Simulation summary

DFT-r2SCAN run on hexagonal NiCo6As4 in P-6m2, no. 187 finished: resistivity times mean free path along worst axis = 30.2 ×10⁻¹⁶ Ω m², spin polarisation of current = 22 %
DFT-r2SCAN run on tetragonal Ir2MnCr in P4/mmm, no. 123 finished: resistivity times mean free path along worst axis = 9.69 ×10⁻¹⁶ Ω m², spin polarisation of current = 11 %
DFT-r2SCAN run on tetragonal AlZn2Rh5 in I4/mmm, no. 139 finished: resistivity times mean free path along worst axis = 12.9 ×10⁻¹⁶ Ω m²
DFT-r2SCAN run on tetragonal ZnAu2Pt in P4/mmm, no. 123 finished: resistivity times mean free path along worst axis = 35.2 ×10⁻¹⁶ Ω m²